formula; symmetry; system; functional; remark; CBM effective mass [mₑ]; experiment
Pb3SnTi2O9; P4mm; -; DFT (PBEsol); -; 0.78; -
TiO2-II; Pbcn, orthorhombic; uniaxially strained by -1% along [010]; DFT (PBE); doubtful; 2.01; unstrained TiO2 (anatase, I41/amd): electron mass = 1 m_e (single crystal)
cubic Li3NbS4; P-43m, cubic; (001) biaxial strain, ε_∥ = +2.25%, ε_⊥ = 0; DFT (PBEsol); doubtful; 1.90; -
SrBiS2F; -; sheet; LAK; -; 0.14; -
monoclinic Sr4AlNbO8; C2/m, monoclinic; -; DFT (r2SCAN); doubtful; 1.07; -
tetragonal Hf2TiSiO8; I-4m2, tetragonal; strained +2.4% in shear between [110] and [001]; DFT (PBE); -; 1.71; -
Ga7AlN8; Cm; -1.5% uniaxial strain along [010]; GLLB-SC; -; 0.20; -
RbCl; Fm-3m; on the lattice of KCl; DFT (PBE); -; 0.40; unstrained RbCl (Fm-3m): electron mass = 1 m_e (polaron mass, low magnetic field, approximate, cyclotron resonance)
HfO2; Pca21; +2% uniaxial strain along [100]; DFT (PBE); doubtful; 1.62; -
trigonal GeBi4Te7; P-3m1, trigonal; -; rev-vdW-DF2; -; 0.11; electron mass = 0.27 m_e (298 K, conductivity mass, strongly degenerate n-type, plasma-edge reflectivity)
trigonal Mg3Zn3SSe5; P3m1, trigonal; -; DFT (PBEsol); -; 0.16; -
In8GeSiO16; P-1; -; TPSS; -; 0.22; -
monoclinic ordered W0.5Mo0.5O3; P2_1, monoclinic; uniaxial strain ∥ [100]: +3%, transverse dimensions constant; DFT (PBE); doubtful; 0.38; -
monoclinic KH2PO3Te; Cm, monoclinic; -; DFT-LDA; -; 0.55; -
GeBi3SbS7; P3m1; -3% biaxial strain in the (0001) plane; rev-vdW-DF2; -; 0.23; -
orthorhombic CdSn2ZnO4; Imm2, orthorhombic; 3 GPa; r2SCAN+rVV10; -; 0.75; -